Calculated properties

| formula | case | theory | remark | ε(+1/0) − E_VBM, a-In2O3 [eV] |
|---|---|---|---|---|
| Zn replacing In near the interface of an amorphous HfO2 layer on amorphous In2O3 | 3.1 Å into the a-In2O3 from interface 1 | hybrid DFT (HSE06) | one site in one model; a metastable level; the glass itself may hold the carrier; includes a wider rearrangement of the stack; involves a charge at which the stack's own anions bond to each other; this method missed its lab check | 2.00 |